Simulation summary

- ordered Sn₀.₅Si₄.₅C (P3): PBE formation energy 0.12 eV/atom
- Cd₃SSe₂ (P3̄m1): MACE-MPA-0 (machine-learned potential) formation energy -0.49 eV/atom
- ordered Ta₀.₅Nb₀.₅N (P6̄m2): PBEsol formation energy -1.37 eV/atom
- WMoN2 (P3m1): PBE (remark: doubtful: it includes the strain energy of another functional's geometry) formation energy -0.46 eV/atom
- monoclinic sodium hydroxide: PBEsol formation energy -1.35 eV/atom [experiment: NaOH (α, Cmcm): formation enthalpy -426.6 kJ/mol (298 K)]
- ordered ZnS₀.₆Se₀.₄ (C2): r2SCAN+D3(BJ) (remark: doubtful: it includes the strain energy of another functional's geometry) formation energy -0.94 eV/atom
- Hf2SnGeO8 (Pm): PBEsol formation energy -2.54 eV/atom
- MnPdTe2 (P-3m1): PBEsol formation energy -0.21 eV/atom
- W₃Ge₂Si₄ (C2/m): PET-MAD-S 1.6 (machine-learned potential) formation energy -0.14 eV/atom
- GaInSSe (P6₃mc): LDA formation energy -0.57 eV/atom
- ordered Ge₀.₃₇₅Si₀.₆₂₅ (Amm2): LDA formation energy 0.01 eV/atom
- HfZrN2 (P-6m2): LDA formation energy -2.14 eV/atom